Calculated properties

ωB97M-V//r2SCAN+rVV10 gives the reaction HfCl4 → HfCl3* + Cl* at a full inhibitor layer of dichlorodimethylsilane (bound by SiMe2Cl2 + H* → SiC2H6Cl* + HCl; 3.3 per nm²) on amorphous HfO2 surface bearing 6.7 OH groups per nm² (1.19 nm² cell) (remark: not checked against measurements; an unconfirmed saddle; one patch of a glass that a learned potential made) an apparent barrier (transition state vs. separated reactants) of 0.84 eV, an E_TS − E_IS, with the adsorbed state as initial state (IS) of 1.66 eV and a change in transition-state energy on inhibition, inhibited minus uninhibited, most favourable site on each surface of 3.39 eV.
rev-vdW-DF2//r2SCAN+rVV10 predicts that the reaction Mo(MeCp)(CO)2(NO) → Mo(MeCp)(CO)(NO)* + CO (Mo(MeCp)(CO)2(NO) = dicarbonyl(methylcyclopentadienyl)(nitrosyl)molybdenum) at a full inhibitor layer of (dimethylamino)trimethylsilane (bound by SiMe3(NMe2) + H* → SiC3H9* + C2H7N; 2.8 per nm²), less one molecule per cell, on amorphous SiO2 surface bearing 4.1 OH groups per nm² (1.45 nm² cell) (remark: not checked against measurements; an unconfirmed saddle; one patch of a glass that a learned potential made; the slab has a lower form) has an apparent barrier (transition state vs. separated reactants) of 1.23 eV, an E_TS − E_IS, with the adsorbed state as initial state (IS) of 1.89 eV and a change in transition-state energy on inhibition, inhibited minus uninhibited, most favourable site on each surface of 0.33 eV.
rev-vdW-DF2//r2SCAN+rVV10 gives the reaction MoO2Cl2 → MoO2Cl* + Cl* at a full inhibitor layer of isopropanol (bound by iPrOH → C3H7O* + ½ H2; 5.0 per nm²) on clean TiN (100) facet (1.78 nm² cell) (remark: not checked against measurements; the top may be a constrained point on the way into the layer) an apparent barrier (transition state vs. separated reactants) of 0.26 eV and a change in transition-state energy on inhibition, inhibited minus uninhibited, most favourable site on each surface of 3.52 eV.
rev-vdW-DF2//r2SCAN+rVV10 predicts that the reaction Ru(EtCp)2 → Ru(EtCp)* + EtCp* (Ru(EtCp)2 = bis(ethylcyclopentadienyl)ruthenium) at a full inhibitor layer of butanethiol (bound by BuSH → C4H9S* + ½ H2; 6.1 per nm²), less one molecule per cell, on bare W(110) surface (1.48 nm² cell) (remark: not checked against measurements; a structure isn't fully relaxed; from a constrained structure, not a true saddle; the reference layer relaxed to a lower form) has an apparent barrier (transition state vs. separated reactants) of 4.62 eV, an E_TS − E_IS, with the adsorbed state as initial state (IS) of 5.16 eV and a change in transition-state energy on inhibition, inhibited minus uninhibited, most favourable site on each surface of 7.51 eV.
optB88-vdW//r2SCAN+rVV10 predicts that the reaction Ru(acac)2(CO)2 → Ru(acac)2(CO)* + CO* (Ru(acac)2(CO)2 = bis(acetylacetonato)dicarbonylruthenium) at a full inhibitor layer of acetic acid (bound by AcOH → C2H3O2* + ½ H2; 7.6 per nm²), less one molecule per cell, on bare Ru(0001) surface (1.57 nm² cell) (remark: not checked against measurements; a higher saddle may lie on the way; from a constrained structure, not a true saddle; the inhibitors move aside, over an unknown barrier; the top may be a constrained point on the way into the layer) has an apparent barrier (transition state vs. separated reactants) of 1.25 eV and a change in transition-state energy on inhibition, inhibited minus uninhibited, most favourable site on each surface of 4.12 eV.
optB88-vdW//r2SCAN+rVV10 gives the reaction [C4H3S]* + Ru(tmm)(CO)3 → [C4H3S]Ru(tmm)(CO)2* + CO (Ru(tmm)(CO)3 = tricarbonyl(trimethylenemethane)ruthenium) at a full inhibitor layer of thiophene (bound by thiophene → C4H3S* + ½ H2; 4.7 per nm²) on bare Cu(111) surface (1.48 nm² cell) (remark: not checked against measurements; a higher saddle may lie on the way; from a constrained structure, not a true saddle; other bonds change too; the constraint may raise the top) an apparent barrier (transition state vs. separated reactants) of 1.70 eV and an E_TS − E_IS, with the adsorbed state as initial state (IS) of 2.31 eV.